Task: estimate the r²SCAN result for Ti3N4 (R-3m).
Answer: cell volume per atom 11.2 Å³/atom

Task: estimate the r²SCAN+rVV10 result for Be4PoSe3 (P3m1).
Answer: cell volume per atom 19.0 Å³/atom